Calculated properties

According to r²SCAN, an O atom (bonded to 1 In and 2 Ga; 3.37 Å from the defect) at interstitial H (charge +1; as a hydroxyl; nearest metals Ga at 2.3 Å, Zn at 2.5 Å, Zn at 2.5 Å, In at 2.6 Å and Zn at 2.7 Å) in amorphous InGaZnO₄ (remark: not checked against measurements; a learned potential made the glass; without the cell's charged background, about 0.2 eV higher per unit of positive charge; with the core hole its sign may differ) has an initial-state O 1s binding energy relative to the average for oxygen in the defect-free film of 0.27 eV and an initial-state O 1s core-level binding energy shift relative to the same atom in the defect-free structure of 0.10 eV.
According to PBEsol, wurtzite Al₀.₇₅Sc₀.₂₅N with 2.08% Zn and 2.08% Si on the cation sublattice (cell relaxed to zero stress, single Al₃₄Sc₁₂SiZnN₄₈ SQS, all units switched together via the layered hexagonal phase) (remark: not checked against measurements) has a ΔEsw (switching barrier) of 93.8 meV per formula unit, an E_reversed − E_initial (dopants fixed in place) of 6.4 meV per formula unit and a Psp (half the switching charge along c) of 117.0 μC/cm2.